With HSE06, we obtain for Cs$_{2}$CaZn$_{2}$Se$_{3}$S (space group Cm, monoclinic) an average distance between each S atom and its closest neighbour of 2.441 Å and an average distance between each Se atom and its closest neighbour of 2.455 Å.
Calculations on a neutral aluminum-on-zirconium antisite in Sc$_{2}$ZrAl$_{6}$ (space group P6/mmm, hexagonal) (54-atom cell) with LDA yield a N(E) within ~0.4 eV of E$_{F}$ of 0.374 states/eV per atom.
With rev-vdW-DF2, we obtain for NbRh (space group Pmma, orthorhombic) a N(E) within ~0.4 eV of E$_{F}$ of 0.894 states/eV per atom.
With BEEF-vdW, we obtain for a neutral native hafnium interstitial in ordered Sc$_{7}$Hf$_{0.5}$Ti$_{0.5}$ (space group Amm2, orthorhombic) (32-atom cell) a N(E) within ~0.4 eV of E$_{F}$ of 1.493 states/eV per atom.
Calculations on zinc on the aluminum site (site 4 of 6) in Ru$_{2}$NiAgAl$_{6}$ (space group C2, monoclinic) (1 in 18) with HSE06 (remark: doubtful: it includes the strain energy of another functional's geometry) yield a ΔE$_{sub}$ of 0.83 eV.
With TM, we obtain for paratellurite (tellurium dioxide) (remark: doubtful: it includes the strain energy of another functional's geometry) a ΔE$_{f}$ of -1.15 eV atom⁻¹. In the lab, it shows a formation enthalpy of -77.1 kcal/mol (298 K).
Calculations on zinc on the tin site in UNi$_{4}$Sn (space group F$\bar{4}$3m, cubic) (1 in 4) with r2SCAN yield a N(E) within ~0.4 eV of E$_{F}$ of 0.964 states/eV per atom, a degree of spin polarisation around E$_{F}$ of 51.15 %, a cell spin magnetic moment of 1.009 Bohr magnetons and a highest spin magnetic moment among all atomic sites of 1.558 Bohr magnetons.
With r2SCAN, we obtain for YScAuAg(110) surface (space group P4mm, tetragonal) (4.9 Å film) a N(E) within ~0.2 eV of E$_{F}$ of 0.808 states/eV per atom.
Calculations on a neutral arsenic-site vacancy (8-fold site) in Sr$_{2}$Ag$_{4}$SbAs$_{3}$ (space group P$\bar{4}$m2, tetragonal) (30-atom cell) with r2SCAN yield an average outward breathing displacement of the defect's nearest neighbours of 0.012 Å and a displacement d$_{max}$ of the most displaced host atom of 0.134 Å.
With r2SCAN+D3(BJ), we obtain for SbSe (space group C2/m, monoclinic) an average interlayer spacing of 7.066 Å.
With PET-OMat-S (machine-learned potential), we obtain for Ni4PdGa3 (space group P4/mmm) an average volume per atom of 12.5 Å³ per atom.
Calculations on La$_{3}$TiBi$_{5}$ (space group P6$_{3}$/mcm, hexagonal) with PBEsol yield a ΔE$_{f}$ of -0.84 eV atom⁻¹.
With HSEsol, we obtain for MoGe$_{2}$O$_{6}$(001) surface (space group C2/c, monoclinic) (7.9 Å film) a magnetization M of 0.07 μB per atom.
With HSE06+D3, we obtain for a sheet of ScSbSeTe2 (space group C2/m) (1 layer) an ionisation energy of 5.64 eV.
With PET-MAD-S 1.6 (machine-learned potential), we obtain for CsThS$_{2}$F (space group P2$_{1}$/m, monoclinic) (remark: without LO-TO splitting) a highest-frequency Γ mode without LO–TO splitting of 461 1/cm.
Calculations on TaTi$_{4}$C$_{5}$(001) surface (space group I4/m, tetragonal) (8.7 Å film) with r2SCAN yield a specific surface energy of 1.78 J/m².